Simulation summary

| Crystal | Symmetry | Functional | net magnetic moment μ [μB/atom] |
|---|---|---|---|
| B2TeSe4 | I4/m | r2SCAN+rVV10 | 0.00 |